Crystal & Symmetry & System & Theory & Frequency of the lowest Γ-point optical mode (negative values denote imaginary frequencies) [cm⁻¹] \\
\hline
VNb$_2$ & I4/mmm, No. 139 & - & DFT-HSE06 & 154.4 \\
MoVAl$_6$ & P4/mmm, No. 123 & - & PET-MAD-S 1.6 (machine-learned potential) & 148.8 \\
K2Ga2GeO6 & C2/m & at 9 GPa & DFT-HSE06 & 120.5 \\
In2Te5 & I4/m & -3% biaxial strain in the (001) plane & PET-OMAD-S (machine-learned potential) & 35.52 \\